V₂Mn₃Al in P4/mmm / DFT (PBEsol) / bulk modulus: 213 GPa
ZnGa₂Se₃S in Cm / DFT (PBEsol) / hole mass (harmonic mean over directions): 0.290 m_e / shear modulus (Hill average): 27.06 GPa / Young's modulus (Hill average): 67.88 GPa / highest zone-centre vibration of the computed cell: 320.4 cm⁻¹ / energy of mixing from ZnGa2Se4 and ZnGa2S4 in the I-42m structure: 4.010 meV/atom / Poisson's ratio (Hill average): 0.254